Computed values

| formula | case | method | remark | energy relative to the rutile phase [meV per formula unit] |
|---|---|---|---|---|
| Ti-site co-substituted α-PbO$_{2}$-type TiO$_{2}$ (3 V + 1 Li, 16-f.u. cell) | lowest arrangement found, stress-free | HSE06 on r2SCAN+rVV10 geometries | the same calculation in r2SCAN+rVV10 missed its lab check; these methods wrongly put other TiO2 phases below rutile; the α-PbO2-type cell's phonons weren't tested | 1.5 |
| 8-formula-unit brookite TiO$_{2}$ cell containing 1 Pb in place of Ti and 1 vacant O site | lowest arrangement found, stress-free | LDA | the same calculation in r2SCAN+rVV10 missed its lab check; the rutile cell is partly reconstructed; these methods wrongly put other TiO2 phases below rutile; the brookite cell's phonons weren't tested | -20.3 |
| anatase-phase TiO$_{2}$ with 2 In substituted for Ti and 1 O atom removed in a cell of 16 formula units | lowest arrangement found, stress-free | r2SCAN+rVV10 | this method missed its lab check; the rutile cell can't hold a distortion that may lower it; these methods wrongly put other TiO2 phases below rutile | 26.3 |
| Ti-site co-substituted α-PbO$_{2}$-type TiO$_{2}$ (1 In + 1 Sb, 16-f.u. cell) | lowest arrangement found, stress-free | PBEsol | the same calculation in r2SCAN+rVV10 missed its lab check; the rutile cell can't hold a distortion that may lower it; these methods wrongly put other TiO2 phases below rutile; the α-PbO2-type cell's phonons weren't tested | -23.9 |
| anatase TiO$_{2}$ co-doped with 2 In and 1 W on Ti sites per 16 formula units | lowest arrangement found, stress-free | HSE06 on r2SCAN+rVV10 geometries | the same calculation in r2SCAN+rVV10 missed its lab check; the rutile cell can't hold a distortion that may lower it; these methods wrongly put other TiO2 phases below rutile | -58.9 |
| anatase TiO2 with 2 Ga for Ti and 1 Mo for Ti in 16 formula units | lowest arrangement found, stress-free | HSE06 on r2SCAN+rVV10 geometries | the same calculation in r2SCAN+rVV10 missed its lab check; these methods wrongly put other TiO2 phases below rutile | -57.0 |
| α-PbO2-type TiO2 with 1 Sc for Ti and 1 Sb for Ti in 16 formula units | lowest arrangement found, stress-free | r2SCAN+rVV10 | this method missed its lab check; these methods wrongly put other TiO2 phases below rutile; the α-PbO2-type cell's phonons weren't tested | -25.8 |
| Ti-site co-substituted α-PbO$_{2}$-type TiO$_{2}$ (1 Sc + 1 P, 16-f.u. cell) | lowest arrangement found, stress-free | HSE06 on r2SCAN+rVV10 geometries | the same calculation in r2SCAN+rVV10 missed its lab check; these methods wrongly put other TiO2 phases below rutile; the α-PbO2-type cell's phonons weren't tested | -29.7 |
| α-PbO2-type TiO2 with 1 C for Ti in 16 formula units | stress-free | LDA | the same calculation in r2SCAN+rVV10 missed its lab check; these methods wrongly put other TiO2 phases below rutile; the α-PbO2-type cell's phonons weren't tested | -13.2 |
| anatase TiO$_{2}$:Nd,H (1 Nd replacing Ti, 1 interstitial H, 16-formula-unit cell) | lowest arrangement found, stress-free | LDA | the same calculation in r2SCAN+rVV10 missed its lab check; the rutile cell is partly reconstructed; the rutile cell can't hold a distortion that may lower it; these methods wrongly put other TiO2 phases below rutile | -19.9 |
| anatase TiO$_{2}$ co-doped with 3 Sb and 1 Li on Ti sites per 16 formula units | lowest arrangement found, stress-free | LDA | the same calculation in r2SCAN+rVV10 missed its lab check; the rutile cell can't hold a distortion that may lower it; these methods wrongly put other TiO2 phases below rutile | 48.5 |
| α-PbO2-type TiO2 with 1 Ga for Ti and 1 V for Ti in 16 formula units | lowest arrangement found, stress-free | LDA | the same calculation in r2SCAN+rVV10 missed its lab check; these methods wrongly put other TiO2 phases below rutile; the α-PbO2-type cell's phonons weren't tested | -30.9 |